## diamond cubic Si, complex of a substitutional Ge impurity and a substitutional Au impurity (GeSi–AuSi), charge +1, spin 1, about Cs symmetry, nucleus: Si with 3 Si at 2.34 to 2.37 Å and 1 Au at 2.43 Å, 2.43 Å from the atom with the most spin, mean of 2 alike
r²SCAN on HSE06 geometries results
remark: the ground state is unsure
net spin on the atom (in its Voronoi cell): 0.231 electrons

## monoclinic HfO2 [P21/c], F on O's site next to La on Hf's site, charge -1, spin 1/2, on the O site with 3 Hf at a mean 2.08 Å, about C1 symmetry, nucleus: Hf with 7 O at 2.07 to 2.25 Å, 3.17 Å from the atom with the most spin
r²SCAN on HSE06 geometries results
remark: this charge is never the stable one
net spin on the atom (in its Voronoi cell): 0.168 electrons

## beta-SiC, complex of a Si vacancy and P replacing Si (VSi–PSi), 3C polytype, charge 0, spin 3/2, about Cs symmetry, nucleus: Si with 4 C at 1.84 to 1.90 Å, 1.84 Å from the atom with the most spin, mean of 2 alike
DD-PBE0 on HSE06 geometries results
net spin on the atom (in its Voronoi cell): 0.010 electrons

## cubic GaAs, complex of S replacing As and O replacing As (SAs–OAs), charge +1, spin 1/2, about Cs symmetry, nucleus: Ga with 4 As at 2.45 Å, 4.08 Å from the atom with the most spin, mean of 2 alike
r²SCAN on HSE06 geometries results
remark: this charge is never the stable one
net spin on the atom (in its Voronoi cell): 0.024 electrons

## baddeleyite (ZrO2), complex of a H interstitial and Al replacing Zr (H_i–Al_Zr), charge -1, spin 1/2, about C1 symmetry, nucleus: Zr with 7 O at 2.05 to 2.30 Å, 5.79 Å from the atom with the most spin
DD-PBE0 on HSE06 geometries results
remark: this charge is never the stable one
net spin on the atom (in its Voronoi cell): 0.008 electrons

## beta-Si3N4 [P63/m], C on Si's site next to Mg on Si's site, charge -1, spin 1/2, about C1 symmetry, nucleus: Si with 4 N at 1.68 to 1.75 Å, 3.25 Å from the atom with the most spin
DD-PBE0 on HSE06 geometries results
net spin on the atom (in its Voronoi cell): 0.003 electrons